Computed values

crystal	system	method	remark	result
polar o-phase (Pca21) Hf0.5Zr0.5O2 (111) film with 4 layers of metal ions and vacuum on both sides	polarization along c, alternating Hf and Zr planes, 1 F⁻ adsorbed on the positive surface and as many O replaced by F on the negative surface per 45 Å² cell	PBEsol on r2SCAN+rVV10 geometries	not checked against measurements	surface energy (mean of both faces, relative to the crystal and free HF and H2O at 0 K) 0.81 J/m2; energy relative to the bulk monoclinic (P21/c) phase and free HF and H2O at 0 K 341.9 meV per cation; energy of the crystal that it was cut from relative to the bulk monoclinic (P21/c) phase 55.2 meV per cation; energy change from the bare film (per pair of charges put on the faces, taking up HF and giving off H2O, negative if favorable) -2.900 eV; vacuum level at the polarization's positive face minus that at its negative face 0.34 eV
Si-I	substitutional zinc (Zn_Si), overall spin moment 1 μB when the defect charge is -1, 0 μB when it is -2	DFT-HSE06	this level is far from its measurements; such values missed their lab check	relaxation energy (charge -1, from the geometry of charge -2) 0.12 eV; Huang Rhys factor (charge -1, from the geometry of charge -2) 5.3; effective phonon energy (charge -1, along the -1/-2 configuration coordinate) 23 meV; relaxation energy (charge -2, from the geometry of charge -1) 0.16 eV; Huang Rhys factor (charge -2, from the geometry of charge -1) 6.0; effective phonon energy (charge -2, along the -1/-2 configuration coordinate) 27 meV